Simulation summary

Σ3 (112)[1-10] symmetric tilt grain boundary in bcc Mo by DFT-r2SCAN -> radius of the largest interstitial hole, to the nearest nucleus 1.95 angstrom
polar Pca2₁ HfO2 containing Al on 6.25% of cation sites together with compensating O-site vacancies on 1.56% of O sites, (111) layer under equibiaxial strain of -1%, one Hf30Al2O63 special quasi-random cell, domain-wall-free switching through Pbcm with oxygen displaced across the cation layers by DFT-r2SCAN (remark: the same calculation in r2SCAN+rVV10 missed its lab check; real films switch at far lower fields) -> forward-switching intrinsic Ec, from the steepest gradient of the energy–polarization path 20.0 MV/cm, backward-switching intrinsic Ec, from the steepest gradient of the energy–polarization path 16.9 MV/cm
amorphous 1:1:2 indium-gallium-zinc oxide, O atom (bonded to 2 In, 1 Ga and 1 Zn; 3.35 Å from the defect) at an O vacancy (charge 0; the missing O was bonded to 2 In and 2 Zn; nearest metals Zn at 1.7 Å, In at 1.7 Å, In at 2.3 Å, Zn at 3.0 Å and Ga at 3.5 Å) by DFT-r2SCAN (remark: such values missed their lab check; a learned potential made the glass; the structure isn't a minimum in HSE06) -> C_Q(¹⁷O) -1.72 MHz, η (EFG) 0.48
gas-phase dissociative ionization e⁻ + TiCpBr2 → TiBr2 + Cp⁺ + 2 e⁻ by ωB97M-V//ωB97X-D3(BJ) (remark: not checked against measurements) -> thermodynamic threshold energy at 0 K 12.22 eV